DFT results

## HfSiC₂ (R3m, no. 160), (112̄0)-oriented surface, film thickness 4.9 Å
PET-OMAD-S (machine-learned potential) results
surface energy: 1.7 J/m²

## NiMoSi (F4̄3m, no. 216), (110)-oriented surface, film thickness 5.9 Å
DFT (PBEsol) results
surface energy: 2.0 J/m²

## PtVSi (F4̄3m, no. 216), (110)-oriented surface, film thickness 10.2 Å
DFT (PBEsol) results
remark: doubtful
surface energy: 1.9 J/m²

## ordered AlP₀.₄As₀.₆ (Cm, no. 8), (010)-oriented surface, film thickness 5.9 Å
PET-OMAD-S (machine-learned potential) results
surface energy: 0.9 J/m²

## Al₂TiN₃ (Pmmn, no. 59), (010)-oriented surface, film thickness 4.1 Å
DFT (PBEsol) results
surface energy: 1.6 J/m²

## AlSb (F-43m), (110) surface, 4.4 Å film
SevenNet-l3i5 (machine-learned potential) results
surface energy: 0.4 J/m²

## ThB₆ (Pm3̄m, no. 221), (311)-oriented surface, film thickness 3.7 Å
DFT (PBEsol) results
surface energy: 2.4 J/m²

## AlN (Fm3̄m, no. 225), (110)-oriented surface, film thickness 11.5 Å
PET-OMat-S (machine-learned potential) results
surface energy: 3.1 J/m²

## NiPdGeSi (Pmn2₁, no. 31), (010)-oriented surface, film thickness 17.2 Å
SevenNet-l3i5 (machine-learned potential) results
surface energy: 1.0 J/m²

## MoSi2-type CuHf₂, (001)-oriented surface, film thickness 11.2 Å
DFT (PBE) results
surface energy: 2.6 J/m²

## matlockite-type SrFBr (P4/nmm, no. 129), (100)-oriented surface, film thickness 4.2 Å
DFT (PBEsol) results
surface energy: 0.3 J/m²

## Al₂InP₂As (P3m1, no. 156), (112̄0)-oriented surface, film thickness 4.0 Å
RPBE results
remark: doubtful: it includes the strain energy of another functional's geometry
surface energy: 0.4 J/m²